Computed values

We ran r²SCAN+rVV10 on an N atom (bonded to 3 F, and to Co of the surface) of intact adsorbed NF3 on uncovered (0001) face of cobalt (surface coverage 1.19 nm⁻²) (remark: at best metastable, as a reacted form is lower) and found that its d(N–F) is 1.40 Å, its d(N–Co_surf) is 2.00 Å and its vertical position with respect to the top non-H surface atom prior to adsorption is 2.2 Å. When the etch step (*O)3Si(OH) + HF(g) + NH3(g) → (*O)3SiF + H2O(g) + NH3(g) (HF replacing OH, with NH3 as the proton's relay) on α-quartz SiO2(10-10) with 7.6 × 10¹⁴ vicinal silanols cm⁻² (cell area 1.31 nm²) is calculated with r²SCAN+rVV10 (remark: not checked against measurements), the overall reaction energy (isolated reactants to isolated products) is 0.03 eV, the reaction energy ΔE_r (free reactants to adsorbed products, desorption excluded) is -1.28 eV and the total desorption energy of the two gaseous products is 1.30 eV. We ran r²SCAN+rVV10 on a shorted capacitor of polar (Pca21) HfO2 (001) between Mo(110) electrodes (8 cation planes thick, bcc Mo strained to fit the film, abrupt single-domain model, polarization counted from cubic fluorite, with 1/2 N added for each outermost cation at its top interface, polarized toward the top interface, at the interface that the polarization points toward) (remark: not checked against measurements) and found that its area-normalised count of contacts from film hafnium to electrode molybdenum is 28.0 per nm², its minimum distance between Hf in the film and Mo in the electrode is 2.82 Å and its average Hf–Mo contact length (Hf in the film, Mo in the electrode) is 3.30 Å. When gas-phase electron-impact dissociative ionization of Nb(tBu)Cl4 to NbCl4 + tBu⁺ + 2 e⁻ is calculated with PBE0-D3(BJ)//ωB97X-D3(BJ) (remark: not checked against measurements), the thermochemical reaction threshold ΔE(0 K) is 7.85 eV. When the Co-H pair (Co on Cu's site and interstitial H) in Cu (Fm-3m) (108-site supercell, 3.99 Å apart, sharing 1 host neighbour, H beside 6 Cu) is calculated with PBEsol on rescaled r²SCAN geometries (remark: not checked against measurements), the pair binding energy (positive when binding is favorable) is 0.017 eV. When an ordered monolayer of the carboxylic acid C13H26O2 (R-COOH → RCOO* + ½ H2, R = dodecyl) on bare Ti(0001) (4.49 molecules per nm², 1 per cell) is calculated with BEEF-vdW on rev-vdW-DF2 geometries (remark: not checked against measurements; r2SCAN+rVV10's magnetism here may be an artefact), the bare-substrate work function is 4.54 eV. We ran optB88-vdW on rev-vdW-DF2 geometries on an ordered monolayer of the sulfonic acid C4H10O3S (R-SO3H → RSO3* + H*, R = butyl, H* on a surface anion) on adsorbate-free α-Al2O3(1-102) (molecules packed at 4.11 per nm², 1 to a cell) (remark: this kind of calculation missed its lab check; such changes were mostly too negative) and found that its ΔWF upon coating (vacuum-level offset, band bending not included) is -1.16 eV. We ran rev-vdW-DF2 on the AlCl2–Cl bond-breaking step AlCl3* → AlCl2* + Cl* on Al-terminated Al3Ta(110) with 8.6 CH3O nm⁻² preadsorbed (supercell area of 1.4 nm²) (remark: this method missed its lab check on clean surfaces' barriers; the surface itself rearranges; the layer rearranges into a lower form than its reference; it may split as it lands; the saddle has no imaginary mode on a rigid slab; counts from the reactant's rearranged layer; the top may be too high, as its layer is in a higher form than the reactant's) and found that its E_a from the adsorbed reactant is 1.51 eV. When a Ga antisite on the P site (GaP) in 3C-GaP (charge 0, spin 1, about C3v symmetry, nucleus: Ga with 3 P at 2.33 to 2.36 Å and 1 Ga at 2.50 Å, 2.5 Å from the atom with the most spin, mean of 3 alike) is calculated with hybrid DFT (HSE06) (remark: the ground state is unsure; the isotropic part lacks core polarization), the isotropic hf interaction constant a of ⁶⁹Ga is 181 MHz and the dipolar hyperfine coupling T(⁶⁹Ga) (A∥ = A_iso + 2T) is 33.0 MHz. When an α-In2Se3-type Al2Se3 monolayer (octahedral cations and centred inner anion in AbCaB order, at the ferroelectric lattice) is calculated with DFT (r2SCAN) (remark: not checked against measurements), the total energy referenced to the polar state is 333.39 meV per 5-atom cell. When Ni2Al3 (P-3m1) (D513 structure, in shear on (0001) along [-12-10], other stresses relaxed) is calculated with RPBE (remark: the indices depend on the axes' setting, which may be turned 180° about c from the usual one), the shear stress (true) at 1.4% applied shear strain is 1.19 GPa, the shear stress (true) at 3.5% applied shear strain is 2.95 GPa, the shear stress (true) at 7% applied shear strain is 5.78 GPa, the shear stress (true) at 10.5% applied shear strain is 8.46 GPa, the shear stress (true) at 14% applied shear strain is 10.7 GPa and the shear stress (true) at 17.5% applied shear strain is 12.3 GPa. When the band of the symmetric Si-O stretch of O bonded to two Si (mixed with the symmetric Si-C stretch of CH3 bonded to Si; one mode per cell) at the reacting site after the step O-H* + SiMe3(NMe2) → O-SiMe3* + HNMe2 on Si(100)-(2×1), with one OH and one H on each dimer, and every OH on the same side of the row (1.2 nm² cell) is calculated with r²SCAN+rVV10 (remark: the product may have lower forms), the wave number (harmonic) is 555 cm-1 and the harmonic frequency of the deuterated isotopologue (D replacing H) is 518 cm-1.